Simulation summary

Calculations on the La1 P1 Te1(010) surface [Pnma, No. 62] (4.0 Å film) with HSEsol yield a calculated smallest direct gap of 1.182 eV.

With HSE06, we obtain for the layered perovskite Sr₂RuO₄(100) surface [I4/mmm, No. 139] (9.6 Å film) a density of states within about 0.2 eV of the Fermi level of 0.321 states/eV per atom.

With r²SCAN, we obtain for a neutral Se vacancy (site 5 of 5) in Zr2Sn2S3Se5 [P3m1] (36-atom cell, from the pure elements) (remark: doubtful: it includes the strain energy of another functional's geometry) a formation energy of 3.33 eV.

Calculations on Mo(Ge) in half-Heusler TiPtGe [F4̄3m, No. 216] (1 in 8) with r²SCAN yield a substitution energy of 4.27 eV.